Simulation summary

crystal  space group  case  functional  remark  result
IrSi  Pnma  free-standing 1.88 nm thick (001) film, 24 atomic layers, both faces Si-terminated and cut 0.89 Å above the next Ir layer, 300 K, current along [010], by projection on atomic spheres  r²SCAN  -  proportion of the total ballistic conductance G_bal in atomic plane 1 from the top (a plane of silicon) 1.9 %; proportion of the total ballistic conductance G_bal in atomic plane 2 from the top (a plane of iridium) 6.3 %; proportion of the total ballistic conductance G_bal in atomic plane 3 from the top (a plane of iridium) 11.7 %; proportion of the total ballistic conductance G_bal in atomic plane 4 from the top (a plane of silicon) 1.0 %; proportion of the total ballistic conductance G_bal in atomic plane 5 from the top (a plane of silicon) 0.8 %; proportion of the total ballistic conductance G_bal in atomic plane 6 from the top (a plane of iridium) 6.0 %
hydroxylated β-Ga2O3 (010) with 5.8 on-top OH/nm² and 5.8 bridging OH/nm²  -  reaction O-H* + Sn(NMe2)4 → O-Sn(NMe2)3* + HNMe2 (first ligand exchange), 1.37 nm² cell  transition-state theory on rev-vdW-DF2//r2SCAN+rVV10  r2SCAN+rVV10 missed its lab check on barriers; a lower path may exist; the products lie above the transition state  log10(k/s⁻¹) from the adsorbed state at 100 °C 11.1; log10(k/s⁻¹) from the adsorbed state at 200 °C 11.4; log10(k/s⁻¹) from the adsorbed state at 300 °C 11.6; log10(k/s⁻¹) from the adsorbed state at 400 °C 11.8